MoO2Cl2 adsorbed on a full inhibitor layer of acetic acid (bound by AcOH → C2H3O* + O* + ½ H2; 3.9 per nm²), less one molecule per cell, on clean Mo(110) surface (surface cell area 1.54 nm²) was studied in r2SCAN+rVV10, where its closest-contact distance r_min from adsorbate Mo to surface Mo equals 2.80 Å.